ErAgTe2 in P-42_1m, tetragonal
functional: PET-OMat-S (machine-learned potential)
mean atomic volume: 29.3 A^3/atom

V13Pd3 in Amm2, orthorhombic
functional: hybrid DFT (HSE06)
density of states within about 0.4 eV of the Fermi energy: 0.728 states/eV per atom

Mn4PdNi5 in Pmmm, orthorhombic
functional: WC
density of states within about 0.4 eV of the Fermi energy: 0.965 states/eV per atom
DOS spin polarization near EF: 3.55 %
largest atomic spin magnetic moment: 3.360 Bohr magnetons

YPdZnGe2 in I-4m2, tetragonal
functional: DFT (LDA)
density of states within about 0.4 eV of the Fermi energy: 0.230 states/eV per atom

Sr2Ag3GaAl4 in P-4m2, neutral Ga interstitial, 30-atom cell
functional: hybrid DFT (HSE06)
density of states within about 0.4 eV of the Fermi energy: 0.342 states/eV per atom

zinc-blende cadmium sulfide, Ca(Cd) defect, substituted fraction x = 1/16
functional: B1WC
calculated maximum bandgap in the neighbourhood of the Fermi energy: 2.132 eV
calculated HOMO-LUMO energy gap ΔEHL: 2.132 eV
experiment: undoped CdS (sphalerite, F-43m): band gap = 2.42 eV (298 K)

ZnInAsTe in R3m, rhombohedral
functional: PET-OMat-S (machine-learned potential)
wavenumber of the lowest-lying optical phonon at the Brillouin zone centre (negative if imaginary): 40.49 cm^-1

LaCoZn in P-62m, hexagonal, (10-10) surface plane, film thickness 12.1 Å
functional: SevenNet-l3i5 (machine-learned potential)
E_surf: 0.81 J m⁻²

PdTl2 in I4/mcm, tetragonal, Pt(Pd) defect, substituted fraction x = 1/8
functional: r²SCAN+SOC
substitution energy E_sub: 0.30 eV

Sr2AgPdNi8 in P-6m2, hexagonal
functional: WC
remark: doubtful: it includes the strain energy of another functional's geometry
E_f: 0.00 eV per atom

HfZr2TiSe8 in P3m1, trigonal, P(Se) defect (site 7 of 8), substituted fraction x = 1/32
functional: r²SCAN+D3(BJ)
substitution energy E_sub: 2.12 eV

Y5P4S in I4/m, (100) surface, 8.8 Å film
functional: hybrid DFT (HSE06)
remark: doubtful: it includes the strain energy of another functional's geometry
E_surf: 1.09 J m⁻²

IrAl3 in P63/mmc, Ga substituting for Ir, 25% Ga
functional: DFT (r2SCAN)
density of states within about 0.4 eV of the Fermi energy: 0.268 states/eV per atom

Ti2NbIn in P4/mmm, tetragonal
functional: DFT (r2SCAN)
a-axis lattice constant: 3.361 Å
c: 6.479 Å

FeCo2Ga in Fm-3m, cubic, Pt(Ga) defect, substituted fraction x = 1/8
functional: DFT (r2SCAN)
a-axis lattice constant: 5.704 Å
⟨d⟩ from the doped site to its 8 NNs: 2.495 Å
relative variation of the volume per atom: 1.734 %

NiAuSn4 in P2_1/c, monoclinic, (001) surface plane, film thickness 13.2 Å
functional: hybrid DFT (HSE06)
vacuum work function: 4.44 eV

KTaO3 (potassium tantalate) in Pm-3m, cubic, S(O) defect, substituted fraction x = 1/24
functional: MACE-MPA-0 (machine-learned potential)
substitution energy E_sub: 4.49 eV

PbZrO3 (lead zirconate) in P2_1/c, monoclinic, P(O) defect (next to 3 Zr), substituted fraction x = 1/24
functional: DFT (PBEsol)
cell spin magnetic moment: 1 Bohr magnetons
largest atomic spin magnetic moment: 0.347 Bohr magnetons

NiSb2 in Pa-3
functional: r²SCAN+rVV10
E_f: -0.17 eV per atom
experiment: NiSb2 (ε, Pnnm): formation enthalpy = -0.256 eV/atom

Sc2SbTe in R-3m, rhombohedral
functional: DFT (r2SCAN)
a-axis lattice constant: 4.157 Å
c: 20.49 Å

Ga5Al3AsSb7 in Pmm2, Cd substituting for Al (site 2 of 3), 1 in 6
functional: DFT (LDA)
remark: doubtful: it includes the strain energy of another functional's geometry
substitution energy E_sub: 0.82 eV

Pb3Zn2S2Te3 in Cm, monoclinic, (010) surface plane, film thickness 6.1 Å
functional: r²SCAN+rVV10
calculated Eg: 0.56 eV

PdNb2Te6 in C2/m, monoclinic, 2D form, 1-layer slab
functional: r²SCAN+D3(BJ)
vacuum work function: 4.82 eV

LuSc5Se4S4 in P-1
functional: DFT (r2SCAN)
density of states within about 0.4 eV of the Fermi energy: 0.308 states/eV per atom
energy relative to the composition-weighted average of Sc3Se2S2 and Lu3Se2S2 in their C2/m forms: -0.649 meV/atom